We ran B2GP-PLYP-D3(BJ)//ωB97X-D3(BJ) on the gas-phase dissociation InCl2(NH3) → InCl(NH3) + Cl (remark: not checked against measurements) and found that its ΔE_diss(0 K) is 2.19 eV.